Calculated properties

otherwise H-covered Si(001)-2×1, gain peak (mostly the symmetric stretch of H bonded to B and Si) in the infrared difference spectrum (after less before, reacting groups only, field normal to the surface, 20 cm-1 line width) of the step B2H6(g) → BH3* + BH3(g) (at the two atoms of one dimer (bare Si and bare Ge)), 2.4 nm² cell by r2SCAN+rVV10 (remark: not checked against measurements; this method's intensities are noisy on Si and Ge, and weak ones by twofold or more; the product may have lower forms) => ΔI_IR gained per cell (equal-height single line) 9.8 km/mol